DFT results

Q: What does r2SCAN meta-GGA give for an O atom (bonded to 1 In, 1 Ga and 1 Zn; to 2 In, 1 Ga and 1 Zn without the defect; 3.32 Å from the defect) at interstitial H (charge -1; as a hydroxyl; nearest metals Zn at 2.4 Å, Ga at 2.5 Å, Ga at 2.5 Å, In at 2.7 Å and Zn at 3.2 Å) in amorphous InGaZnO4 (remark: such values missed their lab check; a learned potential made the glass; metals trap two of the electrons, and in HSE06 such forms are almost never as stable as charge +1; includes a lasting rearrangement of the glass)?
A: The NQCC C_Q for ¹⁷O is 5.69 MHz and the quadrupole asymmetry parameter η is 0.19.